Computed values

## V_O near the GeO$_{2}$/Ge(001) interface, 1.9 Å into the amorphous GeO2 from interface 1, total charge 0, reaction: Ge-Ge + H2 → Ge-H + H-Ge
RPBE results
remark: one path at one site in one model; not checked against measurements
E$_{a}$ (forward): 1.95 eV
reverse reaction barrier: 1.34 eV
E$_{FS}$ − E$_{IS}$: 0.61 eV

## O vacancy near the interface of SiO2 on relaxed Si0.25Ge0.75(001), 0.1 Å into the Si0.25Ge0.75 from interface 1, total charge 0, reaction: Si-Si + H2O → Si-OH + H-Si
r2SCAN+rVV10 results
remark: one path at one site in one model; not checked against measurements
E$_{a}$ (forward): 2.07 eV
reverse reaction barrier: 1.78 eV
E$_{FS}$ − E$_{IS}$: 0.29 eV

## regular Ga-O bond near the a-Al$_{2}$O$_{3}$/a-InGa$_{3}$Zn$_{2}$O$_{8}$ interface, 1.3 Å into the amorphous Al2O3 from interface 1, total charge 0, reaction: among the atoms of Ga-O + H2, a step that breaks H-H and forms O-H and Al-H
r2SCAN+rVV10 results
remark: one path at one site in one model; a more direct path may be much lower; a higher saddle may be missing; not checked against measurements
E$_{a}$ (forward): 1.50 eV
reverse reaction barrier: 0.58 eV

## Si₂Ge≡Si• centre near the interface of SiO$_{2}$ on Si$_{0.5}$Ge$_{0.5}$(001) pseudomorphically strained to Si, 0.8 Å into the Si0.5Ge0.5 from interface 2, total charge 0, reaction: Si• + H2O → Si-OH + H
HISS results
remark: one path at one site in one model; the bonds that change differ from those named; the released atom ends up bonded, not free; an end point may not be fully relaxed; not checked against measurements
E$_{a}$ (forward): 1.22 eV
reverse reaction barrier: 1.68 eV
E$_{FS}$ − E$_{IS}$: -0.45 eV

## unsaturated bond on a Si atom bonded to three other Si atoms, close to the interface of SiO$_{2}$ on Si(001), 0.7 Å into the Si from interface 2, total charge 0, reaction: Si• + H2 → Si-H + H
LC-ωPBE results
remark: one path at one site in one model; the released atom ends up bonded, not free; an end point may not be fully relaxed; more than one step, with one saddle converged; the same calculation in HSE06 missed its lab check
E$_{a}$ (forward): 1.11 eV

## regular Si-O bond near the interface of nitrided SiO2 on 4H-SiC(11-20), 0.7 Å into the amorphous SiO2 from interface 1, total charge 0, reaction: Si-O + H2 → Si-H + H-O
HISS results
remark: one path at one site in one model; not checked against measurements
E$_{a}$ (forward): 2.62 eV
reverse reaction barrier: 0.73 eV
E$_{FS}$ − E$_{IS}$: 1.88 eV

## near-interface N dangling bond back-bonded to three Ga atoms in Al$_{2}$SiO$_{5}$/GaN(0001), 1.0 Å into the GaN from interface 2, the N face, (000-1), of GaN against Al2SiO5, total charge 0, reaction: N• + H2 → N-H + H
HISS results
remark: one path at one site in one model; not checked against measurements
E$_{a}$ (forward): 0.34 eV
reverse reaction barrier: 0.75 eV
E$_{FS}$ − E$_{IS}$: -0.41 eV

## oxygen vacancy near the a-Al$_{2}$O$_{3}$/a-InGaZn$_{4}$O$_{7}$ interface, 1.0 Å into the amorphous InGaZn4O7 from interface 1, total charge +2, reaction: H in the O vacancy + H on a nearby anion → the vacancy + H2
HISS results
remark: one path at one site in one model; not checked against measurements
E$_{a}$ (forward): 1.00 eV
reverse reaction barrier: 0.66 eV
E$_{FS}$ − E$_{IS}$: 0.34 eV

## oxygen vacancy near the a-Al$_{2}$O$_{3}$/a-In$_{3}$GaZn$_{2}$O$_{8}$ interface, 1.3 Å into the amorphous In3GaZn2O8 from interface 1, total charge +1, reaction: H in the O vacancy → the vacancy + H on a nearby anion
DFT-HSE06 results
remark: one path at one site in one model; not checked against measurements
E$_{a}$ (forward): 1.38 eV
reverse reaction barrier: 1.00 eV
E$_{FS}$ − E$_{IS}$: 0.38 eV

## near-interface Si dangling-bond defect (two Ge neighbors, one Si neighbor) in HfO$_{2}$/SiO$_{2}$/strained Si$_{0.75}$Ge$_{0.25}$(001) (lattice-matched in plane to Si), 0.6 Å into the Si0.75Ge0.25 from interface 4, the lower (001) face of Si0.75Ge0.25 against SiO2, total charge 0, reaction: Si• + H2 → Si-H + H
DFT-HSE06 results
remark: one path at one site in one model; the released atom ends up bonded, not free; an end point may not be fully relaxed; more than one step, with one saddle converged; this method missed its lab check
E$_{a}$ (forward): 1.03 eV

## Si dangling-bond defect of the Si_2O≡Si type near the interface of Al$_{2}$O$_{3}$ on Si(001), 0.6 Å into the Si from interface 1, the upper (001) face of Si against Al2O3, total charge 0, reaction: Si• + H2 → Si-H + H
RPBE results
remark: one path at one site in one model; the released atom ends up bonded, not free; may include a change elsewhere in the stack; the same calculation in HSE06 missed its lab check
E$_{a}$ (forward): 0.74 eV

## a Si dangling bond (backed by two N and one O) near the interface of Si4O5N2 on Si(001), 4.1 Å into the amorphous Si4O5N2 from interface 1, total charge 0, reaction: Si-F + H2O → Si-OH + HF
RPBE results
remark: one path at one site in one model; an end point may not be fully relaxed; not checked against measurements
E$_{a}$ (forward): 1.68 eV

## an O vacancy near the interface of amorphous Al2O3 on monolayer WSe2, 1.7 Å into the amorphous Al2O3 from interface 1, total charge +1, reaction: H in the O vacancy → the vacancy + H on a nearby anion
r2SCAN+rVV10 results
remark: one path at one site in one model; may include a change elsewhere in the stack; not checked against measurements
E$_{a}$ (forward): 1.53 eV
reverse reaction barrier: 1.04 eV
E$_{FS}$ − E$_{IS}$: 0.49 eV

## an N dangling bond (backed by two Ga and one Al) near the interface of Al2O3 on Al0.25Ga0.75N(0001), 1.1 Å into the Al0.25Ga0.75N from interface 2, the N face, (000-1), of Al0.25Ga0.75N against Al2O3, total charge +1, reaction: among the atoms of N-H + H on an anion, a step that breaks N-H and O-H and forms N-H and O-H
HISS results
remark: one path at one site in one model; a more direct path may be much lower; more than one step, with one saddle converged; not checked against measurements
E$_{a}$ (forward): 0.92 eV
reverse reaction barrier: 0.92 eV

## Ga dangling bond back-bonded to three N atoms near the interface of Si$_{3}$N$_{4}$ on the polar faces of Al$_{0.25}$Ga$_{0.75}$N, 0.6 Å into the Al0.25Ga0.75N from interface 1, the metal face, (0001), of Al0.25Ga0.75N against Si3N4, total charge 0, reaction: Ga-H + H′2 → Ga-H′ + HH′
r2SCAN+rVV10 results
remark: one path at one site in one model; the bonds that change differ from those named; not checked against measurements
E$_{a}$ (forward): 0.97 eV
reverse reaction barrier: 0.97 eV
E$_{FS}$ − E$_{IS}$: 0.00 eV

## Ga dangling bond with two As and one O back-bond near the Al$_{2}$O$_{3}$/Ga-terminated GaAs(001) interface, 0.8 Å into the GaAs from interface 1, the upper cation-terminated (001) face of GaAs against Al2O3, total charge 0, reaction: Ga• + H2O → Ga-OH + H
LC-ωPBE results
remark: one path at one site in one model; the released atom ends up bonded, not free; an end point may not be fully relaxed; more than one step, with one saddle converged; not checked against measurements
E$_{a}$ (forward): 0.93 eV

## oxygen vacancy near the a-HfO$_{2}$/a-In$_{3}$GaZn$_{2}$O$_{8}$ interface, 2.0 Å into the amorphous In3GaZn2O8 from interface 2, total charge +2, reaction: H in the O vacancy + H on a nearby anion → the vacancy + H2
HISS results
remark: one path at one site in one model; not checked against measurements
E$_{a}$ (forward): 1.36 eV
reverse reaction barrier: 0.29 eV
E$_{FS}$ − E$_{IS}$: 1.07 eV

## a Si dangling bond (backed by two O and one Ge) near the interface of SiO2 on Ge(001), 1.1 Å into the amorphous SiO2 from interface 2, total charge 0, reaction: Si-H → bare Si + H in a nearby bond
RPBE results
remark: one path at one site in one model; a route with other bond changes is lower; the same calculation in HSE06 missed its lab check
E$_{a}$ (forward): 3.09 eV
reverse reaction barrier: 0.91 eV

## dangling bond on an In atom bonded to two P and one O, close to the interface of In-terminated InP(001) with Al$_{2}$O$_{3}$, 0.5 Å into the InP from interface 1, the upper cation-terminated (001) face of InP against Al2O3, total charge 0, reaction: In• + H2 → In-H + H
RPBE results
remark: one path at one site in one model; the released atom ends up bonded, not free; not checked against measurements
E$_{a}$ (forward): 1.27 eV

## an O vacancy near the interface of amorphous ZrO2 on amorphous Al2O3, 1.9 Å into the amorphous Al2O3 from interface 1, total charge +1, reaction: H in the O vacancy → the vacancy + H on a nearby anion
HISS results
remark: one path at one site in one model; the reactants have a lower arrangement; not checked against measurements
E$_{a}$ (forward): 2.40 eV

## an O vacancy near the interface of amorphous SiO2 on amorphous InGaZnO4 (model 2), 5.4 Å into the amorphous SiO2 from interface 1, total charge 0, reaction: Si-Si + H2 → Si-H + H-Si
DFT-HSE06 results
remark: one path at one site in one model; may include a change elsewhere in the stack; not checked against measurements
E$_{a}$ (forward): 2.18 eV
reverse reaction barrier: 2.64 eV
E$_{FS}$ − E$_{IS}$: -0.46 eV

## near-interfacial nitrogen vacancy in the Al$_{2}$O$_{3}$/GaN(0001) system, 1.5 Å into the GaN from interface 1, the Ga face, (0001), of GaN against Al2O3, total charge +1, reaction: the N vacancy + H2 → 2 H on its cations
DFT-HSE06 results
remark: one path at one site in one model; not checked against measurements
E$_{a}$ (forward): 0.86 eV
reverse reaction barrier: 1.81 eV
E$_{FS}$ − E$_{IS}$: -0.95 eV

## V_O near the m-HfO$_{2}$(001)/a-SiO$_{2}$ interface, 0.2 Å into the monoclinic HfO2 from interface 1, total charge +1, reaction: H in the O vacancy → the vacancy + H on a nearby anion
DFT-r2SCAN results
remark: one path at one site in one model; a route with other bond changes is lower; not checked against measurements
E$_{a}$ (forward): 2.20 eV
reverse reaction barrier: 0.58 eV

## a Ga dangling bond (backed by two As and one O) near the interface of Al2O3 on cation-terminated In0.5Ga0.5As(001), 0.5 Å into the In0.5Ga0.5As from interface 2, the lower cation-terminated (001) face of In0.5Ga0.5As against Al2O3, total charge 0, reaction: Ga-H → H in one of that atom's back bonds
HISS results
remark: one path at one site in one model; the bonds that change differ from those named; not checked against measurements
E$_{a}$ (forward): 1.77 eV
reverse reaction barrier: 0.92 eV
E$_{FS}$ − E$_{IS}$: 0.85 eV